Computed values

## Zr3Ni4 (I4/mmm)
AM05 results
N(E) within ~0.2 eV of EF: 0.873 states/eV per atom